Computed values

Compound & Space group & Functional & Remark & Mixing enthalpy with respect to C2/m LiH3O2 and C2/m LiH3S2 [meV per atom] \\
\hline
monoclinic LiH3SO & C2/m, #12 & r²SCAN & doubtful: it includes the strain energy of another functional's geometry & 79.63 \\